In the lab, TiO2 (I41/amd) shows a band gap of 3.2 eV (anatase, bulk value). We ran an optimally tuned hybrid on anatase titanium dioxide (I41/amd, tetragonal) and found that its computed band gap is 3.77 eV. We ran HSE06 on barium nickel titanium oxide (Ba2NiTiO5) (P4/mmm, tetragonal) and found that its computed band gap is 3.19 eV. When potassium germyl (Pnma, orthorhombic) is calculated with HSE06, the computed band gap is 3.36 eV. When Bi (phase not stated) is measured, the band gap is 0.8 eV (monolayer, planar honeycomb bonded to SiC(0001), topologically nontrivial gap). We ran r2SCAN+rVV10 on Bi (Im-3m) and found that its computed band gap is 0.00 eV.